## MnNi4Al3 in R-3m
r²SCAN results
B0: 170 GPa

## orthorhombic Ta₂CrSi₆ in C222
r²SCAN results
B0: 179 GPa

## monoclinic Hf₂ZnP in P2₁/m
r²SCAN results
B0: 148 GPa

## ZrNi4B in P6/mmm
r²SCAN results
B0: 212 GPa

## β-Sr2SiO4 in P21/c
r²SCAN results
B0: 92 GPa

## orthorhombic SrAuGa₂Ge in Imm2
r²SCAN results
B0: 68 GPa

## KBC4O8 in Cmcm
r²SCAN results
B0: 17 GPa

## hexagonal V₄ZnAlC₂ in P6̄m2
r²SCAN results
B0: 177 GPa